Calculations on MgZnO2 (Pmc2₁) with Si replacing 3.12% of the Zn atoms, a dopant density of 6.6×10²⁰ cm⁻³ (chemically ordered alloy, periodic neutral impurities, r2SCAN lattice of the undoped host, spin-orbit coupling neglected) with LAK on r²SCAN geometries (remark: the same calculation in HSE06 missed its lab check) yield a calculated Δ(E_C − E_V) on doping for the host-like band edges of -0.092 eV.
With TASK on r²SCAN geometries, we obtain for InSb (F-43m) at a substitutional Be doping level of 4.5×10²⁰ cm⁻³ (In-site dopant fraction x = 3.12%) (neutral dopant repeated periodically, cell clamped at the dopant-free r2SCAN+rVV10 lattice, SO coupling ignored) (remark: the same calculation in HSE06 missed its lab check) a calculated Δ(E_C − E_V) on doping for the host-like band edges of 0.033 eV.